DFT results

With rev-vdW-DF2, we obtain for adsorbed CFC(O)CCO on Cu(111) a net atoms-in-molecules (AIM) charge of the adsorbate of -0.86 e, a ΔΦ upon adsorption (1 adsorbate per 0.9 nm²) of 1.04 eV and a highest harmonic vibrational frequency of the adsorbate of 2062 cm⁻¹.
Calculations on an In atom (with a share of the trapped electrons; neighbours O at 2.02, 2.14 and 2.19 Å; nearest metal Ga at 2.77 Å; 2.6 Å from the defect) at interstitial H (charge -1; as a hydroxyl; nearest metals In at 2.6 Å, In at 2.6 Å, Zn at 2.7 Å, In at 2.8 Å and In at 2.8 Å) in amorphous In-Ga-Zn oxide (In:Ga:Zn = 4:1:1) with DFT-r2SCAN (remark: not checked against measurements; a learned potential made the glass; metals trap two of the electrons, and in HSE06 such forms are almost never as stable as charge +1; without the cell's charged background, about 0.2 eV higher per unit of positive charge; with the core hole its sign may differ) yield a ΔE_B(In 1s, initial state) with respect to the pristine-film In average of 0.17 eV and an initial-state In 1s core-level binding energy shift relative to the same atom in the defect-free structure of 0.43 eV.
With r2SCAN-D4//PBE0-D3(BJ), we obtain for the gas-phase reaction BF3(NH3) → BF3 + NH3 (remark: this method missed its lab check) a DH_298 (bond dissociation enthalpy) of 88.3 kJ mol⁻¹.
With r2SCAN (VASP), we obtain for Sn replacing Ge at the coherent twin interface with (111) twin plane in Ge in Fd3̄m, no. 227 (charge 0) (remark: not checked against measurements; no larger than its uncertainty) a change in fault energy per 1% of sites, estimated for a dilute random solid solution of -0.3 mJ/m².